Q: What does r2SCAN with independent particles and HSE06's gap, at long wavelengths give for Ga4Si3O8 (P-1)?
A: The long-wave birefringence by independent particles is 0.189 and the long-wave refractive index by independent particles is 2.05.

Task: estimate the r2SCAN+rVV10 with independent particles and HSE06's gap, at long wavelengths result for Cs2ScInBr6 (Fm-3m).
Answer: long-wave birefringence by independent particles 0.000 and long-wave refractive index by independent particles 1.93

Task: estimate the r2SCAN+rVV10 with independent particles and HSE06's gap, at long wavelengths result for K2ZnPF (P63/mmc).
Answer: long-wave birefringence by independent particles 0.446 and long-wave refractive index by independent particles 2.18

Q: What does r2SCAN+rVV10 with independent particles and HSE06's gap, at long wavelengths give for KAu3Te2 (P-3m1)?
A: The long-wave birefringence by independent particles is 0.043 and the long-wave refractive index by independent particles is 2.88.

Q: What does r2SCAN with independent particles and r2SCAN's gap, at long wavelengths give for Na5As2H (I41md)?
A: The long-wave birefringence by independent particles is 0.216 and the long-wave refractive index by independent particles is 2.56.

Q: What does r2SCAN+rVV10 with independent particles and HSE06's gap, at long wavelengths give for Rb2SeBr4 (P4/mmm)?
A: The long-wave birefringence by independent particles is 0.494 and the long-wave refractive index by independent particles is 1.96.

Task: estimate the r2SCAN+rVV10 with independent particles and HSE06's gap, at long wavelengths result for Y3HgInCl12 (Cm).
Answer: long-wave birefringence by independent particles 0.099 and long-wave refractive index by independent particles 1.83

Q: What does r2SCAN+rVV10 with independent particles and HSE06's gap, at long wavelengths give for Ca2BCF3 (Cmce)?
A: The long-wave birefringence by independent particles is 0.662 and the long-wave refractive index by independent particles is 2.19.

Task: estimate the r2SCAN with independent particles and HSE06's gap, at long wavelengths result for B3AsSe6 (P31m).
Answer: long-wave birefringence by independent particles 0.369 and long-wave refractive index by independent particles 2.73

Q: What does r2SCAN with independent particles and HSE06's gap, at long wavelengths give for Ca2Hg3Zn2F10 (P-1)?
A: The long-wave birefringence by independent particles is 0.448 and the long-wave refractive index by independent particles is 1.88.

Task: estimate the r2SCAN+rVV10 with independent particles and HSE06's gap, at long wavelengths result for Na2S (P63/mmc).
Answer: long-wave birefringence by independent particles 0.005 and long-wave refractive index by independent particles 1.95

Task: estimate the r2SCAN with independent particles and HSE06's gap, at long wavelengths result for Mo2Sb3BO12 (C2/c).
Answer: long-wave birefringence by independent particles 0.169 and long-wave refractive index by independent particles 2.28

Q: What does r2SCAN with independent particles and HSE06's gap, at long wavelengths give for Rb2TeO3 (P-3)?
A: The long-wave birefringence by independent particles is 0.087 and the long-wave refractive index by independent particles is 1.70.

Task: estimate the r2SCAN+rVV10 with independent particles and HSE06's gap, at long wavelengths result for ScOBr (Pmmn).
Answer: long-wave birefringence by independent particles 0.164 and long-wave refractive index by independent particles 1.94

Task: estimate the r2SCAN with independent particles and HSE06's gap, at long wavelengths result for BeIn2F4 (Pnma).
Answer: long-wave birefringence by independent particles 0.154 and long-wave refractive index by independent particles 1.95

Task: estimate the r2SCAN with independent particles and G0W0's gap, at long wavelengths result for Ba2La3P3H4 (I4/mmm).
Answer: long-wave birefringence by independent particles 0.515 and long-wave refractive index by independent particles 3.18